orthorhombic In5Cs9As8 (space group Ccce, No. 68)
functional: r²SCAN+rVV10
volume: 36.5 Å³ per atom

trigonal Si3H4 (space group P3, No. 143)
functional: r2SCAN
magnetic moment: 0.00 μB per atom